Calculations on Mg3Pt [P63cm] (r2SCAN structure) with HSE yield an average Fermi velocity of 7.62 ×10⁵ m/s.